H at the N position in Ta3N5 [Cmcm] (on the 8f site with 3 Ta neighbours at a mean 2.01 Å, with chemical potentials relative to the elements of -0.71 eV for H and -1.02 eV for N) was studied in r2SCAN with HSE06 band edges (remark: not checked against measurements), where its formation energy at the VBM for charge state +2 equals -2.03 eV and its defect formation enthalpy with the Fermi energy at midgap equals 0.24 eV.

Within r2SCAN+rVV10, a surface Ru atom (bonded to 9 Ru, and to S of the adsorbate; 0.9 Å below the adsorbate-free surface's top heavy atom) beside reacted SF4 (split into F3S (on Ru) and F (on Ru)) on O(2×2)/Ru(0001) surface with hcp-site O at 1/4 ML coverage (coverage 0.99 per nm²) (remark: other products may be lower) is found to have a length of the shortest ruthenium–ruthenium bond of 2.71 Å, a Ru-Ru bond length (max) of 2.82 Å and a bond length between surface Ru and adsorbate S of 2.02 Å.